Calculations on Ta5CoSi2 in P-4m2 with PET-OMat-S (machine-learned potential) yield an elastic stiffness constant C44 of 54.71 GPa, a ν (Hill average) of 0.312, a polycrystalline longitudinal sound velocity of 4.765 km s⁻¹, a polycrystalline transverse sound velocity of 2.490 km s⁻¹ and a Debye temperature ΘD from the average sound velocity of 329.7 K.
With PET-OMAD-S+D3(BJ) (machine-learned potential), we obtain for In3PAsSb in #156 an elastic stiffness constant C44 of 18.65 GPa, a ν (Hill average) of 0.327, a hardness (Vickers, empirical estimate) of 3.276 GPa, a polycrystalline longitudinal sound velocity of 3.888 km s⁻¹, a polycrystalline transverse sound velocity of 1.970 km s⁻¹ and a Debye temperature ΘD from the average sound velocity of 215.7 K.
Calculations on MnPtAu2 in #123 with PET-OMat-S (machine-learned potential) (remark: not the ground state) yield an elastic stiffness constant C44 of 71.01 GPa, a ν (Hill average) of 0.359, a polycrystalline longitudinal sound velocity of 3.616 km s⁻¹, a polycrystalline transverse sound velocity of 1.695 km s⁻¹ and a Debye temperature ΘD from the average sound velocity of 223.3 K.
With PET-OMat-S (machine-learned potential), we obtain for Co2Ni3 in I4/mmm an elastic stiffness constant C44 of 133.9 GPa, a ν (Hill average) of 0.285, a polycrystalline longitudinal sound velocity of 5.978 km s⁻¹, a polycrystalline transverse sound velocity of 3.276 km s⁻¹ and a Debye temperature ΘD from the average sound velocity of 492.0 K.